Computed values

Compound	Space group	Case	Theory	Result
Ag2GeS3	Cc	(010) surface, 6.0 Å film	HSE06	electron affinity 4.2 eV
In5GaS8	I-4	neutral point defect V_S (next to 1 Ga and 3 In), 28-atom supercell	r2SCAN	mean outward shift of the defect site's first shell of neighbours -0.424 Å; largest shift of a host atom 1.030 Å
KBiSSe	R3m	neutral Se interstitial, 28-atom cell	HSE06	theoretical widest gap near the Fermi level 1.588 eV; theoretical gap between filled and empty levels 1.588 eV
Cu2InSn	Pmc21	-	PBEsol	lattice constant a 4.067 Å; lattice constant b 5.230 Å; lattice constant c 6.548 Å; density 8.598 g/cm³; mean distance to the nearest neighbour 2.597 Å; mean distance from Sn to its 7 nearest neighbours 2.773 Å